Calculated properties

| Crystal | System | Functional | Remark | ΔE(free molecule + empty glass → pre-reaction complex) [eV] |
|---|---|---|---|---|
| methylated silica glass (SiCOH) with three Si atoms for every two methyl groups (simulation cell Si<sub>27</sub>C<sub>18</sub>O<sub>45</sub>H<sub>54</sub>) | reaction Si-CH3 + HCl → Si-Cl + CH4 of one molecule with one Si-CH3 bond, a single typical 1.85 Å bond between the attacked Si (bound to 3 O, 1 C) and the leaving C (bound to 3 H, 1 Si, angles to the bond 108°, 112°, 113°) | r²SCAN on r²SCAN+rVV10 geometries | not checked against measurements; the glass is a bond-switching model | -0.17 |
| non-crystalline Hf<sub>2</sub>Si<sub>2</sub>O<sub>5</sub>N<sub>2</sub> | reaction Si-O + HF → Si-F + H-O of one molecule with one Si-O bond, at one 1.6 Å bond picked for a low transition state, with the attacked Si bonded to 3 O and 1 N, and the leaving O to 1 Si and 1 Hf at an angle of 137° to the bond | r²SCAN on r²SCAN+rVV10 geometries | not checked against measurements; a learned potential made the glass; other bonds change too; the search is unsure in glasses with a metal | -0.39 |